r²SCAN run on Ag4TeO5 in I4/m, (001) surface, 7.8 Å film finished: surface energy γ = 0.71 J/m^2
HSE06 run on TiIr2Ga in I4/mmm, #139, (1 0 0) facet, thickness t = 8.1 Å (remark: doubtful: it includes the strain energy of another functional's geometry) finished: surface energy γ = 2.81 J/m^2
SevenNet-0 (machine-learned potential) run on Ba6Sc3AlO12 in Amm2, #38 finished: formation energy = -3.02 eV atom⁻¹
N12 run on ScHf3Zn8 in P3m1, #156 finished: D(E) averaged from about 0.4 eV below to about 0.4 eV above EF = 0.912 states/eV per atom
PBEsol run on MgFe6Ge4, (0001) film, about 13 Å thick (on the ordered crystal's own axes), with Pb for the outermost Ge finished: average nearest-neighbor distance = 2.496 Å, z_max − z_min of the atomic positions = 12.94 Å, distance from a substituent to the closest unsubstituted atom of the slab = 2.839 Å
r²SCAN run on HfTaC2 in R-3m, #166, Ti_Hf, 1 out of 7 finished: ΔE_sub = 0.38 eV
rev-vdW-DF2 run on Mo3Ga2B2 in Immm, #71 (remark: doubtful: it includes the strain energy of another functional's geometry) finished: formation energy = 0.14 eV atom⁻¹
PET-OMat-S (machine-learned potential) run on rhombohedral Al4C3 in R-3m, #166, Cu_Al (site 2 of 2), 1 out of 16 finished: ΔE_sub = 2.79 eV
HSE06 run on BaScSi in P4/nmm, #129, (1 0 0) facet, thickness t = 4.8 Å finished: calculated Eg = 0.00 eV
r²SCAN run on TiCoNiGa in F-43m, (110) surface, 6.1 Å film (remark: doubtful) finished: vacuum work function = 4.40 eV
r²SCAN run on Sn4S3Se2Te3 in Cm, #8, Sb_Sn (next to 3 S, 2 Se and 1 Te), 1 out of 8 finished: D(E) averaged from about 0.4 eV below to about 0.4 eV above EF = 0.244 states/eV per atom
PBEsol run on Mg3Ga, slab cut parallel to the (111) plane, thickness of about 12 Å, with substitution of the outermost Ga by Sn finished: D(E) averaged from about 0.2 eV below to about 0.2 eV above EF = 0.460 states/eV per atom
SCAN run on MgGa2Se3Te in C2, #5 (remark: doubtful: it includes the strain energy of another functional's geometry) finished: formation energy = -0.78 eV atom⁻¹
PBEsol run on ZrMn6GaGe5 in P-6m2, Al substituting for Ge (site 4 of 4), 1 in 15 finished: D(E) averaged from about 0.4 eV below to about 0.4 eV above EF = 0.650 states/eV per atom, near-EF spin polarization = 25.79 %, total spin magnetic moment of the cell = 33.55 μB, maximum site-projected spin moment = 2.018 μB
PBEsol run on Pd6Pt2Zn3Cd in I4mm finished: atomic volume = 14.5 Å³/atom
PBEsol run on CaGa3Al in I4mm, #107 finished: D(E) averaged from about 0.4 eV below to about 0.4 eV above EF = 0.241 states/eV per atom
PBEsol run on SrN in C2/m, #12, (0 1 0) facet, thickness t = 9.3 Å finished: calculated Eg = 0.00 eV
HSE06 run on Sc2InN in P63/mmc, (10-10) surface, 14.0 Å film finished: vacuum work function = 3.39 eV
HSE12s run on Sc2RuZn2 in I4/mmm, #139, (1 0 1) facet, thickness t = 12.6 Å finished: vacuum work function = 3.14 eV
r²SCAN run on Ta2MoGe2Si4 in C2, #5, V_Si (q = 0) (next to 3 Mo, 5 Si and 2 Ta), 27 atoms per supercell finished: D(E) averaged from about 0.4 eV below to about 0.4 eV above EF = 0.320 states/eV per atom
r²SCAN run on Cu3AgHg2Sn2S4Se4 in P1, #1 finished: atomic volume = 23.7 Å³/atom
PET-OMat-S (machine-learned potential) run on La2Pd4GeAs3 in C222, #21, Si_As (5-fold site), 1 out of 9 finished: ΔE_sub = -0.04 eV
HISS run on Cs2RbGaF6 in Fm-3m, #225, (1 1 0) facet, thickness t = 9.7 Å finished: valence band maximum below the vacuum level = 9.35 eV
PBEsol run on Heusler ScPd2In in Fm-3m, #225, Ni_Pd, 1 out of 16 finished: ΔE_sub = 0.86 eV
mBEEF run on Rh2NiAl in P4/mmm, #123, N_i (q = 0), 32 atoms per supercell finished: D(E) averaged from about 0.4 eV below to about 0.4 eV above EF = 0.814 states/eV per atom
r²SCAN run on Ba2CaPt7Al2 in C2/m, Ga substituting for Al, 1 in 6 finished: D(E) averaged from about 0.4 eV below to about 0.4 eV above EF = 0.363 states/eV per atom
r2SCAN+D3(BJ) run on Nb2CSe2 in C2/m finished: calculated Eg = 0.00 eV
rev-vdW-DF2 run on TiV3C2P2 in P3m1, #156 finished: D(E) averaged from about 0.4 eV below to about 0.4 eV above EF = 0.404 states/eV per atom
PBEsol run on TaSe4 in P4/mcc, #124 finished: D(E) averaged from about 0.4 eV below to about 0.4 eV above EF = 0.263 states/eV per atom
HISS run on 1T-NbTe2, nanosheet, layer number N = 1 finished: D(E) averaged from about 0.2 eV below to about 0.2 eV above EF = 0.601 states/eV per atom
vdW-DF-cx run on Sr2ZrAlO6 in I4/mmm, #139, N_O, 1 out of 18 (remark: doubtful: it includes the strain energy of another functional's geometry) finished: ΔE_sub = 4.72 eV
HSE12s run on Ta5NbMo6 in Immm, #71, (0 0 1) facet, thickness t = 13.5 Å finished: D(E) averaged from about 0.2 eV below to about 0.2 eV above EF = 0.706 states/eV per atom